formula; symmetry; method; result
Tl5AtCl4; C2/m; r²SCAN shifted to the HSE06 gap + spin-orbit coupling; "refractive index extrapolated to infinite wavelength 2.34; ion-clamped dielectric constant 5.49; index of refraction n for 589 nm light 2.62; long-wavelength birefringence 0.011; 589 nm birefringence 0.012; direct absorption onset at α = 1 μm⁻¹ 2.31 eV"
TlNa₅S₄; P2₁/m; r²SCAN shifted to the HSE06 gap; "refractive index extrapolated to infinite wavelength 2.09; ion-clamped dielectric constant 4.39; index of refraction n for 589 nm light 2.28; long-wavelength birefringence 0.049; 589 nm birefringence 0.112; direct absorption onset at α = 1 μm⁻¹ 2.39 eV"
Al₂SrTe₄; P4/nbm; r²SCAN+rVV10 shifted to the HSE06 gap; "refractive index extrapolated to infinite wavelength 2.61; ion-clamped dielectric constant 6.82; index of refraction n for 589 nm light 2.84; long-wavelength birefringence 0.195; 589 nm birefringence 0.257; direct absorption onset at α = 1 μm⁻¹ 3.05 eV"
RbZnO; Immm; r²SCAN+rVV10 shifted to the HSE06 gap; "refractive index extrapolated to infinite wavelength 1.87; ion-clamped dielectric constant 3.48; index of refraction n for 589 nm light 1.92; long-wavelength birefringence 0.115; 589 nm birefringence 0.181; direct absorption onset at α = 1 μm⁻¹ 1.86 eV"
In₂BeS₄; I-42m; r²SCAN shifted to the HSE06 gap; "refractive index extrapolated to infinite wavelength 2.33; ion-clamped dielectric constant 5.42; index of refraction n for 589 nm light 2.46; long-wavelength birefringence 0.027; 589 nm birefringence 0.036; ν_d 12"
CsRbTiBr6; P312; r²SCAN+rVV10 shifted to the HSE06 gap; "refractive index extrapolated to infinite wavelength 1.84; ion-clamped dielectric constant 3.39; index of refraction n for 589 nm light 1.98; long-wavelength birefringence 0.024; 589 nm birefringence 0.067; ν_d 6.1"
Ag₂Cs₃F₉; P-3m1; r²SCAN shifted to the HSE06 gap; "refractive index extrapolated to infinite wavelength 1.94; ion-clamped dielectric constant 3.75; index of refraction n for 589 nm light 2.20; long-wavelength birefringence 0.046; 589 nm birefringence 0.099; ν_d 3.0"
Sr2SeAt2; P-3m1; r²SCAN shifted to the HSE06 gap + spin-orbit coupling; "refractive index extrapolated to infinite wavelength 2.14; ion-clamped dielectric constant 4.56; index of refraction n for 589 nm light 2.26; long-wavelength birefringence 0.012; 589 nm birefringence 0.017; ν_d 11"
CrVS3; R-3; r²SCAN shifted to the HSE06 gap; "refractive index extrapolated to infinite wavelength 3.46; ion-clamped dielectric constant 12.0; index of refraction n for 589 nm light 3.66; long-wavelength birefringence 0.442; 589 nm birefringence 0.774; direct absorption onset at α = 1 μm⁻¹ 1.52 eV"
Nb₂Cu₃K₃S₈; C2/c; r²SCAN+rVV10 shifted to the HSE06 gap; "refractive index extrapolated to infinite wavelength 2.30; ion-clamped dielectric constant 5.28; index of refraction n for 589 nm light 2.46; long-wavelength birefringence 0.231; 589 nm birefringence 0.288; ν_d 9.1"
MnHgCs₂Br₆; Fm-3m; r²SCAN+U+rVV10 shifted to the HSE06 gap; "refractive index extrapolated to infinite wavelength 2.07; ion-clamped dielectric constant 4.28; index of refraction n for 589 nm light 2.36; direct absorption onset at α = 1 μm⁻¹ 2.11 eV; theoretical offset of the absorption onset above the band gap 1.25 eV; direct absorption onset at α = 10 μm⁻¹ 2.82 eV"
InS₂BrO₈; C2/m; r²SCAN shifted to the HSE06 gap; "refractive index extrapolated to infinite wavelength 1.64; ion-clamped dielectric constant 2.69; index of refraction n for 589 nm light 1.66; long-wavelength birefringence 0.246; 589 nm birefringence 0.274; ν_d 39"